Computed values

AsAuK2 (Cmcm, #63); r2SCAN+rVV10; Vzz at the K nucleus -1.03 ×10²¹ V/m²; electric field gradient asymmetry η at the potassium nucleus 0.66; absolute value of the nuclear quadrupole coupling constant of potassium 1.50 MHz; highest NQR transition frequency for K 0.805 MHz; Vzz at the As nucleus -10.4 ×10²¹ V/m²; electric field gradient asymmetry η at the arsenic nucleus 0.11
BaS4ThTl2 (P2/m, #10); r2SCAN+rVV10; density of states effective mass for electrons 2.7 mₑ; CB effective density of states at 300 K 1.1e+20 cm⁻³; energy separation to the next conduction band 0.26 eV; hole effective mass 0.48 mₑ; valence-band density-of-states effective mass 0.50 mₑ; valence band effective density of states Nv at 300 K 8.9e+18 cm⁻³